Simulation summary

| Formula | Symmetry | Method | Enthalpy of formation [eV atom⁻¹] |
|---|---|---|---|
| HgPb2SnS4 | C2/m | PET-OMat-S (machine-learned potential) | -0.36 |